[DSH] Cs2ScI5 (space group P4/mmm), -1.5% uniaxial strain along [001]: calculated Eg^dir = 4.714 eV